Simulation summary

Lu2PdAg (space group P4/mmm, no. 123) by MACE-MPA-0 (machine-learned potential) (remark: without LO-TO splitting) => maximum zone-center phonon frequency (no LO-TO splitting) 93 cm-1
ScNb2B4 (space group Immm, no. 71) by PET-OMAD-S (machine-learned potential) (remark: without LO-TO splitting) => maximum zone-center phonon frequency (no LO-TO splitting) 704 cm-1